First-principles data

O vacancy in amorphous Ga–Zn–O with a cation ratio Ga:Zn of 1:2 by HISS (remark: a learned potential made the glass; not checked against measurements) => standard deviation among sites of the thermodynamic charge transition level (+2/0) 0.28 eV, σ[ε(+2/0)] over sites, any downhill hops included for each charge state 0.25 eV, inter-site standard deviation of the ε(+2/0) transition level, same-site charge states 0.27 eV
AlH(CH3)Br* → Al(CH3)Br* + H* on the Al-terminated Al3Ta(110) surface by r²SCAN+rVV10//rev-vdW-DF2 (remark: this method puts whole depositions too far uphill) => ΔE_rxn (species adsorbed separately) 0.70 eV